compound; space group; method; result
Hf2GaC; P63/mmc; PBEsol + SOC; "plasma energy 4.1 eV; root mean square Fermi speed 0.61 ×10⁶ m/s; coupling weighted logarithmic mean phonon energy 16 meV; coupling weighted root mean square phonon energy 28 meV; lambda times mean square phonon energy 200 meV²; phonon energy below which half of lambda lies 16 meV"
tetragonal Ti3Ni4Bi4; I-42m; r²SCAN; "largest longitudinal e 0.65 C/m²; largest longitudinal d 5.9 pC/N; largest shear d 10.3 pC/N; size of hydrostatic d 0.0 pC/N; largest longitudinal g 22.4 mV m/N; largest thickness coupling k2 0.9 %"